{"compound": "gas-phase reaction Hf(MeCp)(NEt2)3 → Hf(MeCp)(NEt2)2 + NEt2", "method": "a collision-limit estimate on ωB97M(2)//PBE0-D3(BJ)", "remark": "not checked against measurements", "log10 k_∞ (s⁻¹), upper bound, 200 °C": -20.4, "log10 k_∞ (s⁻¹), upper bound, 300 °C": -13.1, "log10 k_∞ (s⁻¹), upper bound, 400 °C": -8.1}
{"compound": "a-InGaZnO (In:Ga:Zn = 2:1:1)", "system": "O atom (bonded to 4 In at 2.07 to 2.33 Å), melt-quench model no. 6, without defects", "method": "HSE06 on r2SCAN geometries", "remark": "such values missed their lab check; a learned potential made the glass; the sign means little, as η is near 1", "¹⁷O quadrupole coupling C_Q (eQV_zz/h) [MHz]": -2.68}
{"compound": "the gas-phase dissociative electron attachment e⁻ + Mo(O)H2 → MoH2 + O⁻", "method": "CCSD(T)//ωB97X-D3(BJ)", "remark": "not checked against measurements; some of this molecule's thresholds have a large triples correction", "thermochemical onset at 0 K [eV]": 5.17}
{"compound": "InGaZnO4 in the amorphous state", "system": "O atom (neighbours Zn at 1.96 Å (which has 4 O), Zn at 2.03 Å (4 O), In at 2.19 Å (6 O), In at 2.23 Å (6 O); 2.58 Å from the defect) at an O vacancy (charge +2; the missing O was bonded to 1 Ga and 2 Zn; nearest metals Zn at 2.2 Å, Ga at 2.5 Å, Zn at 2.8 Å, Ga at 3.1 Å and Ga at 3.5 Å), broadened by 1 eV, energy scale aligned to the experimental peak of ZnO", "method": "r2SCAN with half a core hole", "remark": "such values missed their lab check; a learned potential made the glass", "O K-edge onset energy (σ = 0.25 Mb) [eV]": 531.66, "absorption-weighted mean photon energy ⟨E⟩ at the O K edge from 528 to 548 eV [eV]": 538.64, "O K-edge XAS peak position (1st of 3 peaks) [eV]": 533.9, "absorption peak position E_peak at the O K edge (peak 2 of 3) [eV]": 538.2, "energy of the 3rd of 3 peaks in the O K-edge XAS spectrum [eV]": 542.3}